Crystal & Symmetry & System & Functional & Remark & Result \\
\hline
an isolated pair of neutral Ru and Bi atoms & - & lowest electronic state found, positive if the Bi end is positive & scalar-relativistic r²SCAN & - & electric dipole moment μ(r = 0.9 Å) 1.41 D; electric dipole moment μ(r = 1 Å) 0.99 D; electric dipole moment μ(r = 1.1 Å) 0.98 D; electric dipole moment μ(r = 1.2 Å) 1.08 D; electric dipole moment μ(r = 1.3 Å) 0.95 D; electric dipole moment μ(r = 1.4 Å) 1.50 D \\
amorphous oxide of In and Zn in the atomic ratio 1:1 & - & In atom (bonded to 6 O at 2.09 to 2.26 Å), quenched sample no. 2, free of defects & r²SCAN with semicore states & such values missed their lab check, which had only other elements; a learned potential made the glass & ¹¹⁵In NQCC (C_Q) -142 MHz \\
the reaction cyclo[CCHCH2CHCHCHCHCH]* + O* → cyclo[CCCH2CHCHCHCHCH]* + OH* on Cu(111) & - & - & rev-vdW-DF2 & not checked against measurements & energy of reaction with all species adsorbed separately -0.29 eV \\
1L-Ga$_{2}$Se$_{3}$ (α-In$_{2}$Se$_{3}$ type) & - & at +4% biaxial strain, in a form with sixfold metals and the middle anion moved along a lattice vector, on the polar form's lattice & DFT-LDA & not checked against measurements & total energy referenced to the polar state 34.04 meV per 5-atom cell \\
gaseous TiCl4(NCMe) & - & name: (acetonitrile)tetrachlorotitanium & ωB97X-D3(BJ) & - & maximum bond angle θ(Cl-Ti-N) 180 deg \\
neutral He atom interacting with a neutral Te atom in vacuum & - & lowest electronic state found, relative to the separated-atom limit & scalar-relativistic PBE0 & not checked against measurements & interatomic potential energy U(r) at r = 0.35 Å 624.3 eV; interatomic potential energy U(r) at r = 0.4 Å 444.8 eV; interatomic potential energy U(r) at r = 0.45 Å 327.2 eV; interatomic potential energy U(r) at r = 0.5 Å 247.5 eV; interatomic potential energy U(r) at r = 0.6 Å 149.5 eV; interatomic potential energy U(r) at r = 0.7 Å 92.82 eV \\
transition state of the gas-phase protolysis Ni(CH2CHCH2)Cp + HI → NiCpI + CH3CHCH2 & - & along the triplet reaction path & ωB97X-D3(BJ) & - & Ni-C distance (breaking bond) 2.09 Å; MBO of the breaking Ni–C bond 1.47; H-I distance (breaking bond) 1.61 Å; MBO of the breaking H–I bond 0.94; r_Ni–I (forming bond) 3.26 Å; MBO of the forming Ni–I bond 0.15 \\
LuRu3B2 & P6/mmm & - & HSE06 hybrid DFT & not checked against measurements; the lattice has imaginary phonons at 295 K in one or more functionals; this method has a lower state, which isn't used & total Fermi surface area, summed over both spins 29.6 Å⁻²; average Fermi velocity 5.02 ×10⁵ m/s; density of states at the Fermi level 0.593 states/(eV atom) \\